At the rSCAN level, TiAl3 (P63/mmc) shows a D(E) averaged from about 0.2 eV below to about 0.2 eV above EF of 0.557 states/eV per atom.
At the GGA-PBEsol level, ZrTiNbAu (P4mm) shows an E_form of -0.3 eV atom⁻¹.
According to r2SCAN meta-GGA, KNbO3 (Amm2) (+2.4% biaxial strain in the (001) plane) has an energy relative to the unstrained structure of 15.20 meV per atom and a direction-averaged in-plane stress σip (positive for tension) of 7.484 GPa.
According to r²SCAN0, ordered Cd₀.₅Zn₀.₅S₀.₇₅Se₀.₂₅ (Cmm2, orthorhombic) (+2.4% uniaxial strain along [010]) has a computed VBM–CBM gap of 3.1 eV.